{"formula": "S₂O₂Cl₆", "sg": "#2", "xc": "r²SCAN+D4", "magnetic moment per atom [μ_B/atom]": 0.00}
{"formula": "Li2EuIn2Ge2", "sg": "R-3m", "xc": "r²SCAN+rVV10", "remark": "the magnetic order is undecided", "magnetic moment per atom [μ_B/atom]": 0.00}
{"formula": "Sn₃Pd₅", "sg": "#55", "xc": "PBE", "magnetic moment per atom [μ_B/atom]": 0.00}
{"formula": "Bi₅Br₉F₆", "sg": "#157", "xc": "PBE", "magnetic moment per atom [μ_B/atom]": 0.00}
{"formula": "Sc₂PbS₄", "sg": "#62", "xc": "r²SCAN+rVV10", "magnetic moment per atom [μ_B/atom]": 0.00}
{"formula": "Np₂CsO₇", "sg": "#4", "xc": "r2SCAN", "remark": "the magnetic order is undecided", "magnetic moment per atom [μ_B/atom]": 0.00}
{"formula": "Ac₂BaSi₂O₈", "sg": "#166", "xc": "r2SCAN", "magnetic moment per atom [μ_B/atom]": 0.00}
{"formula": "ZrFe4Ga4Al4", "sg": "I4/mmm", "xc": "r2SCAN", "magnetic moment per atom [μ_B/atom]": 0.53}
{"formula": "CrMn₂NaO₆", "sg": "#193", "xc": "r²SCAN+rVV10", "remark": "the magnetic order is undecided", "magnetic moment per atom [μ_B/atom]": 0.00}
{"formula": "InTlSb₂O₈", "sg": "#5", "xc": "r²SCAN+rVV10", "magnetic moment per atom [μ_B/atom]": 0.00}
{"formula": "NiTiP", "sg": "#62", "xc": "PBE", "magnetic moment per atom [μ_B/atom]": 0.00}
{"formula": "Ni₃CuO₆", "sg": "#146", "xc": "r2SCAN", "magnetic moment per atom [μ_B/atom]": 0.10}
{"formula": "BiLiO₂", "sg": "#72", "xc": "r²SCAN+D3", "magnetic moment per atom [μ_B/atom]": 0.00}
{"formula": "SnMgBa", "sg": "#129", "xc": "r²SCANh", "magnetic moment per atom [μ_B/atom]": 0.00}
{"formula": "Co₅Lu", "sg": "#191", "xc": "PBE", "magnetic moment per atom [μ_B/atom]": 1.20}
{"formula": "BaB₂F₈", "sg": "#12", "xc": "r2SCAN", "magnetic moment per atom [μ_B/atom]": 0.00}